When Al7Ga2P3As6 [Cm] (ε = -4.5% along [100], all other strain components zero) is calculated with DFT-LDA, the computed E_gap is 0.8 eV.
We ran PW91 on MnCo2 [P-3m1] (at p = 7.5 GPa) and found that its mean atomic volume is 10 Å^3/atom.